DFT results

formula, space group, case, theory, result
AlB2N3, "I-4m2, No. 119", (001) in-plane biaxial strain of -1.6%, revPBE, E(ε) − E(0) 7.517 meV/atom; average of the two in-plane principal stresses (tension taken as positive) -10.02 GPa
fluorite-type SrCl2, Fm-3m, -3% uniaxial strain along [111], r2SCAN, "E(ε) − E(0) 2.569 meV/atom; σ (uniaxial, tension positive) -0.915 GPa"
GaAlN2, "R-3m, No. 166", -0.8% uniaxial deformation along [0001], PET-MAD-S 1.6 (machine-learned potential), "E(ε) − E(0) 1.070 meV/atom; σ (uniaxial, tension positive) -4.831 GPa"
CaZn2Sb2, P-3m1, -0.5% biaxial strain in the (0001) plane, r2SCAN, E(ε) − E(0) 0.470 meV/atom; average of the two in-plane principal stresses (tension taken as positive) -0.610 GPa
antifluorite sodium selenide, -, (001) in-plane biaxial strain of +1%, PBE+D3(BJ), E(ε) − E(0) 0.839 meV/atom; average of the two in-plane principal stresses (tension taken as positive) 0.519 GPa
tetragonal lead titanate, -, (001) in-plane biaxial strain of -2%, SevenNet-l3i5+D3(BJ) (machine-learned potential), E(ε) − E(0) 2.297 meV/atom; average of the two in-plane principal stresses (tension taken as positive) -1.489 GPa
wurtzite ZnS, P63mc, "+1% uniaxial strain along [0001], other dimensions held", Stillinger-Weber (force field), "E(ε) − E(0) 0.599 meV/atom; σ (uniaxial, tension positive) 0.983 GPa"
B3 aluminum phosphide, -, (001) in-plane biaxial strain of +1%, GFN1-xTB (tight binding), E(ε) − E(0) 1.323 meV/atom; average of the two in-plane principal stresses (tension taken as positive) 0.941 GPa